Computed values

Formula	Space group	Functional	Plasma energy of the free electrons [eV]
Pt2ScTe4I	P3m1	r2SCAN+rVV10, from the optical spectrum	1.92